Crystal & Symmetry & Theory & Result \\
\hline
PrNi2Sb2 & P4/nmm & r2SCAN meta-GGA & shortest Ni–Sb distance 2.52 Å; shortest Pr–Ni distance 3.27 Å \\
SnS & P212121 & r²SCAN+rVV10 & shortest Sn–S distance 2.59 Å \\
YScMg$_2$ & P4/mmm & r2SCAN meta-GGA & shortest Sc–Mg distance 3.13 Å; shortest Y–Mg distance 3.30 Å \\
Ti3NiAl3Si2 & P-62m & r2SCAN meta-GGA & shortest Ni–Al distance 2.40 Å; shortest Al–Si distance 2.49 Å; shortest Ti–Ni distance 2.62 Å \\
NaLiFe(PO$_4$)F & Pnma & r²SCAN+U & shortest P–O distance 1.51 Å; shortest Li–F distance 1.82 Å; shortest Li–O distance 1.98 Å; shortest Fe–O distance 2.04 Å; shortest Na–O distance 2.24 Å \\
KZnAs & P$\bar{6}$m2 & r²SCAN+rVV10 & shortest Zn–As distance 2.42 Å; shortest K–Zn distance 3.52 Å \\
Sr3ZnRu2O9 & P21/c & r2SCAN meta-GGA & shortest Ru–O distance 1.90 Å; shortest Zn–O distance 2.05 Å; shortest Sr–O distance 2.53 Å \\
La$_4$Ni$_2$Zn$_3$ & C2/m & r2SCAN meta-GGA & shortest Ni–Zn distance 2.58 Å; minimum Zn–Zn interatomic distance 2.62 Å; shortest La–Ni distance 2.76 Å \\
Rb$_3$Ac$_3$HfO$_8$ & R$\bar{3}$m & r2SCAN meta-GGA & shortest Hf–O distance 2.15 Å; shortest Ac–O distance 2.48 Å; shortest Rb–O distance 2.97 Å \\
KNaSnF$_6$ & Pna2$_1$ & r2SCAN meta-GGA & shortest Sn–F distance 1.97 Å; shortest Na–F distance 2.20 Å; shortest K–F distance 2.71 Å \\
YAgPo2 & P-421m & r²SCAN+rVV10 & shortest Ag–Po distance 2.97 Å; shortest Y–Po distance 3.08 Å \\
Y$_5$Ta$_2$O$_{12}$ & C2/m & r2SCAN meta-GGA & shortest Ta–O distance 1.95 Å; shortest Y–O distance 2.26 Å \\